Crystal	Symmetry	Case	Method	Remark	Result
gas-phase dissociative electron attachment e⁻ + tBuCHO → (CH3)3CCO + H⁻	-	parent molecule: 2,2-dimethylpropanal	ωB97M-V//ωB97X-D3(BJ)	not checked against measurements	thermodynamic threshold (T = 0 K) 3.00 eV
Ir(111) at a terrace loading of 1.0 F/nm²	-	etch step *IrF2 + *F → IrF3(g) (the Ir is an adatom, and takes F from the terrace), 1.02 nm² cell	r²SCAN+rVV10	the saddle may be that of another motion	Bader charge of the reacting F atom at the transition state -0.59 e
gas-phase EI fragmentation pathway RuO2Br + e⁻ → RuO2 + Br⁺ + 2e⁻	-	-	B2GP-PLYP-D3(BJ)//ωB97X-D3(BJ)	not checked against measurements	thermodynamic threshold (T = 0 K) 14.66 eV
one Pb atom on suspended single-layer 1H-MoS2 with a pair of neighbouring V_S in the upper face	-	where it lands from above, in a periodic sheet of 79 atoms	r²SCAN+rVV10	-	HOMO energy referenced to vacuum at the atom-bearing face -5.43 eV; energy of the lowest unoccupied state referenced to the atom-side vacuum level -4.92 eV
RuF5* + AlCl2* -> RuF4* + AlCl2F* on Al-terminated RuAl (100)	-	-	RPBE//rev-vdW-DF2	-	activation barrier from reactants adsorbed at infinite separation 0.72 eV
gas-phase ion-pair formation e⁻ + n-C5H12 → CH3CH2CH2CH2CH2⁺ (rearranged) + H⁻ + e⁻	-	parent molecule: pentane	PBE0-D3(BJ)//ωB97X-D3(BJ)	not checked against measurements	thermodynamic threshold (T = 0 K) 10.45 eV
amorphous InGaZnO4 (cooled at 3 K/ps)	-	O atom (neighbours Ga at 1.81 Å (which has 4 O), Zn at 1.95 Å (4 O), In at 2.19 Å (6 O); H at 2.20 Å; 2.2 Å from the defect) at interstitial H (charge 0; as H on metal; nearest metals Zn at 1.7 Å, Ga at 2.1 Å, Zn at 2.8 Å, Ga at 3.2 Å and In at 3.4 Å)	HSE06 on r²SCAN geometries	a learned potential made the glass; this form is never the stable one in HSE06	spin-up minus spin-down s-electron count in the atomic PAW sphere 0.004 electrons; p-projected spin density integrated over the atomic PAW sphere 0.088 electrons
quartz (SiO2)	P3_221, No. 154	interstitial K, net spin 0 μB at charge +1 and 1 μB at charge 0	DFT-r2SCAN	one charge is never the lowest (negative U); one vibration describes it poorly; such values missed their lab check	S (q = +1, from the q = 0 geometry) 140; accepting-mode phonon energy ħΩ for charge state +1, along the +1/0 configuration coordinate 22 meV; accepting-mode phonon energy ħΩ for charge state 0, along the +1/0 configuration coordinate 23 meV; emission bandwidth at 0 K for hole capture by a center of charge 0 0.67 eV
amorphous Al2O3 with 7.2 OH per nm²	-	MoCl5 adsorbed on a full inhibitor layer of butylphosphonic acid (bound by BuPO3H2 + OH* → PC4H10O3* + H2O; 5.4 per nm²), 1.11 nm² cell	r²SCAN+rVV10	one patch of a glass that a learned potential made; the reference layer relaxed to a lower form; the slab has a lower form	shortest distance from the molecule's Cl to an inhibitor's O 2.98 angstrom; height of the precursor Mo atom above the topmost heavy atom of the undisturbed layer 0.3 angstrom; Q_Bader(adsorbate) -0.01 e
adsorbed SiH2CH3 on Si-terminated tetragonal MoSi2(112)	-	-	rev-vdW-DF2	this method missed its lab check	formation energy relative to CH4(g), SiH4(g) and H2(g) -0.62 eV
diamond cubic Si	Fd-3m	In on Si's site next to interstitial Si, charge +1, atom: Si with 1 In at 2.49 Å and 9 Si at 2.59 to 3.00 Å, part of the defect	HSE06 ΔSCF on r²SCAN geometries	such values missed their lab check; one k-point can split like atoms by about 0.3 eV; the frozen core may make Si's shifts 10 to 20% too large	Si 2p core-level binding energy shift from the defect-free crystal 1.18 eV
amorphous carbon-doped silicon oxide (SiCOH) with a methyl/Si molar ratio of unity (represented by Si22C22O33H66)	-	reaction Si-CH3 + HCl → Si-Cl + CH4 of one molecule with one Si-CH3 bond, at one 1.84 Å bond picked as typical, with the attacked Si bonded to 3 O and 1 C, and the leaving C to 3 H and 1 Si at angles of 111°, 111° and 111° to the bond	PBE0-D3(BJ) on r²SCAN+rVV10 geometries	the glass is a bond-switching model	calculated HOMO–LUMO gap at Γ of the initial molecule-free cell 7.60 eV; calculated supercell band gap at Γ with the unreacted molecule nearby 7.74 eV; calculated HOMO–LUMO gap of the transition-state cell at Γ 6.45 eV; calculated product-state energy gap of the cell at the Gamma point 7.73 eV
the reaction SiI2OC(CH3)(CHC(CH3)(O))* → SiIOC(CH3)(CHC(CH3)(O))* + I* on Si-terminated NiSi2(111)	-	-	RPBE//rev-vdW-DF2	not checked against measurements	energy change of the surface reaction, each species adsorbed on its own -0.28 eV
adsorbed-state conversion of Ti(NH3)F2 into Ti(NH2)(HF)F on (100)-oriented TiN with nitrogen/titanium surface termination	-	-	rev-vdW-DF2	this method puts whole depositions too far uphill	energy change of the surface reaction, each species adsorbed on its own 1.37 eV
fluorinated wurtzite ZnO(10-10), with 11.9 F per nm²	-	surface Zn atom (bonded to 3 O and F, and to O of the adsorbate; 2.5 Å below the adsorbate-free surface's top heavy atom) beside reacted HCOOH (split into CHO2 (on Zn) and H (on O)), coverage 0.75 per nm²	HSE06 ΔSCF on r²SCAN+rVV10 geometries	its lab check passed, but had no case like this; the surface is metastable, as it has a lower form; its calibration, in a metal, may not carry over; other products may be lower	Zn 2p3/2 core ionization energy (relative to the vacuum level of the surface with no adsorbate, calibrated using one experimental peak) 1028.64 eV
pair of neutral C and As atoms in vacuum	-	lowest electronic state found, head-on collision, by centre-of-mass energy	scalar-relativistic Hartree-Fock	not checked against measurements	r_min(E = 1 eV) 1.401 angstrom; r_min(E = 3 eV) 1.334 angstrom; r_min(E = 10 eV) 1.200 angstrom; r_min(E = 30 eV) 1.024 angstrom; r_min(E = 100 eV) 0.777 angstrom; r_min(E = 300 eV) 0.557 angstrom
SrRu2Ge2	I4/mmm, No. 139	r2SCAN structure	PBEsol + Boltzmann transport with a constant mean free path	the same calculation in r2SCAN missed its lab check; the mean Hall coefficient's sign depends on the scattering that is assumed	ordinary RH (B ∥ a, B → 0, 295 K) -9.32 ×10⁻¹⁰ m³/C; low-field ordinary Hall coefficient RH at 295 K for B ∥ c 8.06 ×10⁻¹⁰ m³/C; low-field ordinary Hall constant at 295 K, averaged over field directions (positive if hole-like) -3.53 ×10⁻¹⁰ m³/C
O vacancy with 2 added H atoms near the amorphous HfO2/amorphous InGaZn4O7 interface	-	6.7 Å into the amorphous InGaZn4O7 from interface 1	DFT-r2SCAN	one site in one model; a lower structure may be missing; the passivant doesn't stay bonded at the defect; includes a wider rearrangement of the stack; not checked against measurements	passivation energy with respect to molecular H2 for EF at midgap of amorphous InGaZn4O7 (exothermic < 0) -1.64 eV
amorphous In-Ga-Zn oxide (In:Ga:Zn = 5:1:3)	-	O atom (bonded to 2 In and 1 Ga; 2.85 Å from the defect) at an O vacancy holding two H (charge +2; as one H on metal and a hydroxyl; the missing O was bonded to 2 In and 1 Zn; nearest metals In at 2.0 Å, In at 2.1 Å, Zn at 2.3 Å, In at 3.2 Å and Zn at 3.3 Å)	DFT-r2SCAN	such values missed their lab check; a learned potential made the glass	electric quadrupole coupling constant C_Q of the O-17 nucleus 4.33 MHz; asymmetry ηQ of the quadrupole coupling tensor 0.75
the gas-phase dissociative electron attachment e⁻ + RuMeCl3 → RuCl3 + CH3⁻	-	-	r²SCAN-D4//ωB97X-D3(BJ)	not checked against measurements; a ground state's spin is unsure	thermodynamic threshold (T = 0 K) 2.06 eV
La-doped tetragonal (P42/nmc) ZrO2 with La on 12.5% of cation sites and compensating vacancies on 3.12% of O sites	-	clamped to the polar phase's (001) plane at +2% biaxial strain, in its own lowest orientation, one quasi-random Zr28La4O62 cell	DFT (LDA)	not checked against measurements; the tetragonal cell is distorted, and is tetragonal only on average	average ion-clamped dielectric constant ε∞ 5.36
GaN(0001)-(2×2):H with N adatoms	-	neutral B atom on Ga's site, 1.05 nm² cell	r²SCAN+rVV10	this method missed its lab check	segregation energy from the fifth atomic layer to the top atomic layer (a covered site) (negative if favourable) -0.57 eV; total-energy difference E3 − E5 for segregation from the fifth to the third atomic layer -0.22 eV
GaF3(01-12), fivefold site	-	reaction Ga* + 3 F* + Ga(NMe2)3(g) → Ga vacancy + GaF2(NMe2)(g) + GaF(NMe2)2(g) at a top Ga atom (originally bonded to 5 F), 2.01 nm² cell	r²SCAN+rVV10	this method missed its lab check on which materials etch	overall reaction energy per atom removed 4.26 eV
the CsCl-type IrAl(110) / Si-terminated fluorite NiSi2(111) junction	-	listed from the bottom up, strained by up to 1.6%, each crystal's close-packed rows turned from the last one's by 9°	RPBE	the same calculation in r2SCAN missed its lab check; an idealized interface	work of adhesion per unit area for NiSi2 atop IrAl 1.82 J/m²
reaction HCOOH* → HCO* + OH* on Ru(0001) precovered with 1.9 (EtCp) per nm²	-	1.59 nm² cell	harmonic transition-state theory on r²SCAN+rVV10//rev-vdW-DF2	the same calculation in rev-vdW-DF2 missed its lab check on clean surfaces' barriers; an adsorbed state may be short-lived	lg(k_rev/s⁻¹) at 300 °C, site-normalised, unit coverages 5.8
HfO2	Pca21	interstitial O, charge -1, spin 1/2, about C1 symmetry, nucleus: O with 3 Hf at 2.01 to 2.22 Å, 3.93 Å from the atom with the most spin	PBEsol on HSE06 geometries	this charge is never the stable one; the electron may be partly the host's own	¹⁷O hyperfine coupling (Axx + Ayy + Azz)/3 -1.54 MHz; ¹⁷O anisotropic HFCC A_aniso (A∥ = A_iso + 2A_aniso) -4.95 MHz; ¹⁷O quadrupolar coupling constant CQ 1.69 MHz; local spin population from Voronoi analysis 0.029 electrons
tungsten in place of indium plus added hydrogen close to where amorphous Al2O3 meets the (001) surface of bixbyite-phase In2O3	-	0.9 Å into the bixbyite In2O3 from interface 1	DFT-HSE06	one site in one model; the passivant doesn't stay bonded at the defect; its depth differs with its charge; this method missed its lab check	isotropic W-183 hyperfine coupling constant of the atom with the largest spin density, charge state +3 -128.8 MHz
amorphous InGaO_x (In/Ga = 1/1)	-	O atom (bonded to 2 In and 1 Ga at 1.87 to 2.19 Å), defect-free, quenched sample 3	LAK on r²SCAN geometries	such values missed their lab check; a learned potential made the glass	electric quadrupole coupling constant C_Q of the O-17 nucleus 5.69 MHz
gaseous SnMe2I	-	name: iododimethyltin	r²SCAN-D4//ωB97X-D3(BJ)	not checked against measurements; probably a little low, as the bonds to iodine come out too short	vertical EA 1.56 eV; vertical detachment energy of the anion 2.66 eV
Au	Fm-3m	free-standing 1.86 nm thick (100) film, 9 atomic layers, 300 K, current along [001]	PBEsol + non-self-consistent spin-orbit coupling on rescaled r²SCAN geometries	not checked against measurements	width-normalized ballistic conductance 19.5 G₀/nm; ballistic electrical conductance divided by cross-section area 0.821 ×10¹⁵ S/m²; (G_bal/A)/(G_bal/A)_bulk 0.929; electrical conductivity normalized to the bulk value for the same constant relaxation time 0.884
MoC	P-6m2, No. 187	Cu on the C site	PBEsol on r²SCAN geometries	not checked against measurements	Cu impurity formation energy, referenced to bulk Cu and diamond 5.54 eV
tetragonal ZrO2 in P42/nmc with Ce on 6.25% of cation sites, dopants filling adjacent cation planes in sequence, normal to c of the polar phase	-	stress-free, Zr30Ce2O64 cell	DFT-r2SCAN	-	pseudocubic lattice parameter, shortest axis 5.115 angstrom; bpc (apc ≤ bpc ≤ cpc) 5.116 angstrom; longest pseudocubic lattice parameter 5.245 angstrom